{"compound": "Ba2CaSbBr2Cl", "space_group": "P4/mmm, #123", "method": "HSE06", "θD from elastic constants [K]": 196.8}